* wurtzite ZnO containing 66.7 at.% magnesium relative to total cations, (0001) film, in-plane biaxial strain 0%, a single quasi-random Mg32Zn16O48 configuration, best (lowest) unconstrained path found for reversing P in 48 f.u.: DFT (r2SCAN) (remark: not checked against measurements) switching barrier 55.9 meV per formula unit